{"compound": "Pt(111) bearing 0.9 terrace Br per nm²", "system": "etch step *PtBr + *Br → PtBr2(g) (the Pt is an adatom, and takes Br from the terrace), 1.07 nm² cell", "method": "r²SCAN+rVV10", "remark": "its electronic state is in doubt", "Pt-Br separation at the saddle point (bond formed in the reaction) [angstrom]": 3.05, "Pt–Br separation at the saddle point (shortest of 3 bonds broken in the reaction) [angstrom]": 2.51, "length of the longest of 3 scissile Pt-Br bonds in the transition-state geometry [angstrom]": 4.33, "lower-bound estimate of the imaginary harmonic frequency at the transition state [cm^-1]": 60}